Computed values

GGA-PBEsol predicts that BSiAsN4 (R3) has an effective mass of electrons of 0.90 m_0.

GGA-PBEsol gives V₄WCr (P4/mmm) a D(E) averaged from about 0.4 eV below to about 0.4 eV above E_F of 1.185 states/eV per atom and a maximum zone-centre phonon frequency ω_max of the modelled cell of 296.6 cm^-1.

SCAN+rVV10 predicts that ordered Cs₀.₅K₀.₅Br₀.₅I₀.₅ (R3m) has a volume of 44.9 Å^3/atom.

MS-PBEl predicts that Y₂Sb (P4/nmm) has a D(E) averaged from about 0.2 eV below to about 0.2 eV above E_F of 0.761 states/eV per atom.

HSE predicts that ordered Sc₀.₈Ga₀.₂N (Immm) (same cell size and shape as Sc₄InN₅) has a calculated E_gap of 1.50 eV.

r²SCAN predicts that ordered BaFeRhSb₀.₅As₁.₅ (C2) has a formation enthalpy of -0.61 eV/atom.

r²SCAN gives V₃PtN (Pm3̄m) a unit cell dimension a of 3.915 angstrom, a density of 10.02 g/cm^3 and an average nearest-neighbour interatomic distance of 2.120 angstrom.

r²SCAN predicts that Y₂SSe₂ (Immm) has a calculated E_gap of 1.49 eV.